compound  functional  remark  result
a-Al0.41Zn0.39B0.2O1.305  r2SCAN+rVV10  a learned potential made the glass  density ρ 3.781 g/cm3; Young's modulus of elasticity 101 GPa; average cation CN 4.09; average bond distance 1.802 Å; formation energy relative to the pure elements -2.51 eV/atom
a-Si0.89Zr0.11OxNy (N/(N+O) = 0.76)  r2SCAN with HSE06's shift  a learned potential made the glass  theoretical Tauc gap 3.62 eV; n(633 nm) 2.038
a-Si0.41C0.24H0.18N0.17 (2.388 g/cc)  r2SCAN+rVV10  a learned potential made the glass  Young's modulus of elasticity 166 GPa; average bond distance 1.870 Å; formation energy relative to the pure elements -0.231 eV/atom; hydrostatic pressure -5.5 GPa
a-Ge50Se42Si8  r2SCAN+rVV10  a learned potential made the glass  density ρ 4.636 g/cm3; Young's modulus of elasticity 38.6 GPa; mean coordination number ⟨r⟩ 3.17; average bond distance 2.453 Å; formation energy relative to the pure elements -0.0931 eV/atom
amorphous Co62Zr20P18  r2SCAN  a learned potential made the glass  density ρ 7.669 g/cm3; mean coordination number ⟨r⟩ 11.9; average bond distance 2.637 Å; formation energy relative to the pure elements -0.353 eV/atom
a-Al0.72Zr0.28O1.64  r2SCAN  a learned potential made the glass  static relative permittivity 12.4
a-Al0.54Hf0.32Zr0.14O1.73  r2SCAN  a learned potential made the glass  static relative permittivity 14.4
amorphous As32Ge25Te28Se15  r2SCAN  a learned potential made the glass  static relative permittivity 18.6
a-Sn0.42In0.27Si0.25Zn0.06O1.805  r2SCAN  a learned potential made the glass  static relative permittivity 11.5
amorphous Ta59Al21Si14Ti6 oxide  r2SCAN+rVV10  a learned potential made the glass  density ρ 6.073 g/cm3; Young's modulus of elasticity 97.4 GPa; average cation CN 5.14; average bond distance 1.886 Å; formation energy relative to the pure elements -3.05 eV/atom
a-Al0.54La0.25Y0.13Hf0.08OxNy (N/(N+O) = 0.39)  r2SCAN  a learned potential made the glass  static relative permittivity 17.1
amorphous In49Sn27Zn24 oxide  r2SCAN+rVV10  a learned potential made the glass  density ρ 6.632 g/cm3; Young's modulus of elasticity 115 GPa; average cation CN 5.44; average bond distance 2.104 Å; formation energy relative to the pure elements -1.74 eV/atom
a-Zr0.64Hf0.36O2  r2SCAN  a learned potential made the glass  static relative permittivity 21.8
a-Ge10Sb11Se67Te12  r2SCAN+rVV10  a learned potential made the glass  density ρ 4.727 g/cm3; Young's modulus of elasticity 16.0 GPa; mean coordination number ⟨r⟩ 2.35; average bond distance 2.497 Å; formation energy relative to the pure elements -0.0747 eV/atom
a-As27Ge18Se7.9Si11Te36.1  a learned potential  -  density ρ 4.730 g/cm3; number density of atoms 32.12 atoms/nm³; average coordination 2.887
a-Si0.83Zr0.17OxNy (N/(N+O) = 0.32)  r2SCAN+rVV10  a learned potential made the glass  density ρ 2.983 g/cm3; Young's modulus of elasticity 110 GPa; average cation CN 4.21; average bond distance 1.760 Å; formation energy relative to the pure elements -2.35 eV/atom
a-Al0.75B0.25OxNy (N/(N+O) = 0.16)  r2SCAN  a learned potential made the glass  static relative permittivity 7.77
a-Zr0.66Al0.22Ti0.12O1.89  r2SCAN  a learned potential made the glass  static relative permittivity 20.1
amorphous Si60Ca32Y8 oxynitride with 47% N  r2SCAN+rVV10  a learned potential made the glass  density ρ 3.100 g/cm3; Young's modulus of elasticity 115 GPa; average cation CN 4.85; average bond distance 2.066 Å; formation energy relative to the pure elements -2.29 eV/atom
amorphous Si95Ca5 oxide  r2SCAN with HSE06's shift  a learned potential made the glass  theoretical Tauc gap 7.21 eV; n(633 nm) 1.494
a-Zn0.56Mg0.26Si0.18O1.18  r2SCAN+rVV10  a learned potential made the glass  density ρ 4.299 g/cm3; Young's modulus of elasticity 92.6 GPa; average cation CN 4.30; average bond distance 1.939 Å; formation energy relative to the pure elements -2.23 eV/atom
a-Ta0.78Hf0.22O2.39  r2SCAN with HSE06's shift  a learned potential made the glass  theoretical Tauc gap 4.79 eV; n(633 nm) 2.094
a-As47Ge9Te44  r2SCAN+rVV10  a learned potential made the glass  density ρ 5.225 g/cm3; Young's modulus of elasticity 21.5 GPa; mean coordination number ⟨r⟩ 2.68; average bond distance 2.593 Å; formation energy relative to the pure elements 0.0999 eV/atom
Co27Nb9Ni54Ti10 metallic glass  r2SCAN  a learned potential made the glass  density ρ 8.515 g/cm3; average bond distance 2.551 Å; formation energy relative to the pure elements -0.0573 eV/atom
amorphous Hf56Si26La18 oxide  r2SCAN+rVV10  a learned potential made the glass  density ρ 6.987 g/cm3; Young's modulus of elasticity 106 GPa; average cation CN 5.85; average bond distance 2.106 Å; formation energy relative to the pure elements -3.55 eV/atom
a-Si0.91Al0.09OxNy (N/(N+O) = 0.45)  r2SCAN with HSE06's shift  a learned potential made the glass  theoretical Tauc gap 4.94 eV; n(633 nm) 1.730
a-As5Sb25Se25Te45  r2SCAN with HSE06's shift  a learned potential made the glass  n(1550 nm) 4.442
a-Ge40In12Se48  r2SCAN with HSE06's shift  a learned potential made the glass; this method failed a lab check: Tauc gap, between like materials  theoretical Tauc gap 0.495 eV
a-Ge43Sb25Te32  r2SCAN+rVV10  a learned potential made the glass  density ρ 5.669 g/cm3; Young's modulus of elasticity 35.6 GPa; mean coordination number ⟨r⟩ 3.20; average bond distance 2.695 Å; formation energy relative to the pure elements 0.0973 eV/atom
Ni51W10Y39 metallic glass  r2SCAN  a learned potential made the glass  density ρ 7.452 g/cm3; mean coordination number ⟨r⟩ 11.7; average bond distance 2.946 Å; formation energy relative to the pure elements -0.160 eV/atom
a-As17Ge35Te48  r2SCAN  a learned potential made the glass  static relative permittivity 21.9
a-Al0.68B0.11Ge0.11Y0.1O1.555  r2SCAN+rVV10  a learned potential made the glass  density ρ 3.547 g/cm3; Young's modulus of elasticity 132 GPa; average cation CN 4.67; average bond distance 1.854 Å; formation energy relative to the pure elements -3.04 eV/atom